Computed values

[RPBE] hexagonal Ti₂MoReRh₂C₃ (0001) surface in P6₃mc, slab: large: E_ads of H₂O (RPBE) = -0.21 eV, E_ads of NH₃ (RPBE) = -0.66 eV, E_ads(H₂O) − E_ads(NH₃) (RPBE) = 0.45 eV
[RPBE] orthorhombic Lu₂SnS₄ (101) surface in Pnma (remark: relaxed again into space group Fd-3m, with a volume 14% larger than its try's): E_ads of H₂O (RPBE) = -0.97 eV
[RPBE] orthorhombic Ba₃O₂Te in Immm: E_ads of H₂O (RPBE) = -0.61 eV
[RPBE] hexagonal CsTi₂TaS₆ (0001) surface in P6₃/mcm: E_ads of H₂O (RPBE) = -0.55 eV
[RPBE] monoclinic Cu₈As₁₅TeO₄₈ (001) surface in C2, slab: large (remark: relaxed again to a volume 11% larger than its try's): E_ads of H₂O (RPBE) = -0.73 eV
[RPBE] orthorhombic Pt₂CuB (130) surface in Cmcm, slab: large: E_ads of H₂O (RPBE) = -0.25 eV, E_ads of NH₃ (RPBE) = -0.95 eV, E_ads(H₂O) − E_ads(NH₃) (RPBE) = 0.71 eV
[RPBE] RuB2 in R-3m, (10-11) surface, slab: large: E_ads of H₂O (RPBE) = -0.38 eV, E_ads of NH₃ (RPBE) = -1.20 eV, E_ads(H₂O) − E_ads(NH₃) (RPBE) = 0.82 eV
[RPBE] tetragonal BaTiN₂ (001) surface in P4/nmm: E_ads of H₂O (RPBE) = -0.37 eV
[RPBE] monoclinic RhIrB₂ (001) surface in C2/m, slab: large: E_ads of H₂O (RPBE) = -0.30 eV, E_ads of NH₃ (RPBE) = -0.99 eV, E_ads(H₂O) − E_ads(NH₃) (RPBE) = 0.70 eV
[RPBE] tetragonal KPd₈Se₄Br₈ (001) surface in P-4m2, slab: large (remark: relaxed again to a volume 13% larger than its try's): E_ads of H₂O (RPBE) = -0.39 eV
[RPBE] IrCuB in Fdd2, (110) surface, slab: large: E_ads of H₂O (RPBE) = -0.53 eV, E_ads of NH₃ (RPBE) = -0.89 eV, E_ads(H₂O) − E_ads(NH₃) (RPBE) = 0.37 eV